Computed values

crystal  space group  theory  result
Cd1 Cl6 Pb2  Pnnm  r2SCAN+rVV10  average Bader volume of Pb 24.4 Å³; average Bader volume of Cd 15.9 Å³; average Bader volume of Cl 33.3 Å³
Sr11InSb9  Iba2  r2SCAN+rVV10  average Bader volume of Sr 21.5 Å³; average Bader volume of In 27.1 Å³; average Bader volume of Sb 50.3 Å³
K1 Np3 O12 Rb4  I4/mmm  r2SCAN+U  average Bader volume of Rb 23.8 Å³; average Bader volume of K 17.0 Å³; average Bader volume of Np 13.9 Å³; average Bader volume of O 15.3 Å³
Pd6 Sb3 Sr2  P-62m  r2SCAN meta-GGA  average Bader volume of Sr 18.6 Å³; average Bader volume of Pd 21.8 Å³; average Bader volume of Sb 24.9 Å³